Computed values

compound, system, functional, remark, shift of the onset of the O K-edge absorption (relative to the same atom without the defect) [eV], shift of the centroid of the O K-edge absorption (relative to the same atom without the defect) [eV]
a-In-Zn-O (cation ratio In:Zn = 1:2), "O atom (neighbours Zn at 1.84 Å (which has 3 O), Zn at 1.89 Å (4 O), In at 2.02 Å (5 O); 3.56 Å from the defect) at an O vacancy (charge 0; the missing O was bonded to 1 In and 3 Zn; nearest metals Zn at 1.7 Å, In at 2.4 Å, Zn at 2.4 Å, Zn at 2.7 Å and Zn at 3.0 Å)", r²SCAN with half a core hole, such values missed their lab check; a learned potential made the glass, 0.09, 0.11